Simulation summary

At the DFT (PBEsol) level, ZnMgGe2O6 in R3 shows a formation energy of -1.95 eV per atom.
At the r2SCAN meta-GGA level, Na3VO4 in I-42m shows a volume of 14.7 Å³/atom.